Q: What does TASK give for Hf substituting for In near the a-HfO2/a-In2O3 interface (a-In2O3 side, 3.0 Å from interface 1, site with 6 O nearest neighbors) (remark: one site in one model; one charge is only metastable; the glass itself may hold the carrier)?
A: The (+2/+1) charge transition level above the VBM of amorphous In2O3 is -0.50 eV.